## CaMo6Se8 (space group R-3), Te substituting for Se (next to 1 Ca and 3 Mo), 1 in 16
PET-MAD-S 1.6 (machine-learned potential) results
ΔE_sub: 0.90 eV